Computed values

Compound  Space group  System  Method  Result
VTiO<sub>4</sub>  Cmmm  +1% uniaxial strain along [001]  PET-OMat-S (machine-learned potential)  cell volume per atom 10.5 Å³/atom
MoWTe<sub>4</sub>  -  two-dimensional structure, +2.4% biaxial strain in its plane  r2SCAN  EA 4.15 eV